1. zinc-blende AlP [F-43m], (110) surface, 9.7 Å film: DFT (r2SCAN) valence band maximum below the vacuum level 6.0 eV
2. Mg2Zn4S3Te3(010) [No. 8], 6.2 Å slab: PET-OMat-S+D3(BJ) (machine-learned potential) surface energy γ 0.4 J m-2
3. LaNi2Si(11-20) [No. 166], 4.0 Å slab: DFT (LDA) electronic density of states near the Fermi level (within about 0.2 eV) 1.029 states/eV per atom
4. CdI2-type SnSe2, nanosheet, 2L: HSEsol EA 5.2 eV; vs measured: SnSe2 (P-3m1): electron affinity 5.18 eV (n-type)
5. In3NPAs [No. 156]: DFT (r2SCAN) a-axis length 4.004 Å, unit cell dimension c 9.941 Å
6. rock-salt LaAs(001) [No. 225], 12.4 Å slab: DFT (PBE) mean NN distance 3.041 Å, slab thickness between the outermost nuclei 9.255 Å, shortest interatomic distance 3.007 Å
7. Ca4Se3SO12 [No. 6]: DFT (PBE) crystallographic density D_x 3.470 g/cm3, mean NN distance 1.826 Å, a-axis length 5.338 Å, lattice parameter b 8.485 Å, unit cell dimension c 6.565 Å, ∠(a, c) of the conventional cell 90.45 degrees
8. Sr2TiSnO6 [No. 87]: rigid-ion Morse (force field) (remark: doubtful) volume 13 A^3/atom
9. GeSi5N8 [Pm], neutral Ge-on-Si antisite (site 2 of 5), 28-atom cell: HSE06@PBE calculated largest eigenvalue gap in the neighborhood of the Fermi level 5.667 eV, calculated HOMO-LUMO gap 5.667 eV
10. Ba2BiSb2 [No. 12], neutral missing barium atom, 25-atom cell, μ_i = μ_i(pure element): optB88-vdW formation energy E_f 3.4 eV
11. Cd2MnS3 [No. 44]: PBE+U net magnetization 0.8 μB per atom
12. ordered In0.6Al0.4N [No. 8]: r2SCAN+rVV10 CBM effective mass 0.15 mₑ